Simulation summary

Compound, Space group, System, Method, Remark, Result
Sb2Te3, R-3m, "tetradymite structure, in shear on (0001) along [2-1-10], other stresses relaxed", r2SCAN+rVV10, -, distance between the Sb-Te neighbours that the load stretches most (at 0% shear strain) 3.172 Å; distance between the Sb-Te neighbours that the load stretches most (at 1.4% shear strain) 3.176 Å; distance between the Sb-Te neighbours that the load stretches most (at 2.4% shear strain) 3.176 Å; distance between the Sb-Te neighbours that the load stretches most (at 3% shear strain) 3.176 Å; distance between the Sb-Te neighbours that the load stretches most (at 3.5% shear strain) 3.176 Å; distance between the Sb-Te neighbours that the load stretches most (at 4.4% shear strain) 3.176 Å
beta-N4Si3, "P63/m, no. 176", "H in an interstitial position neighboring Ti at the Si position, net spin 1 μB at charge 0 and 0 μB at charge -1, in a metastable form at charge 0", HISS + one-dimensional multiphonon theory with HSE06 coupling, "a lower electronic state was found; one vibration describes it poorly; near or past the s-wave limit, so it only shows fast capture; such values missed their lab check badly, and real capture can be far faster", direct multiphonon capture cross-section at 300 K (electron capture at charge 0) 7.2e-14 cm²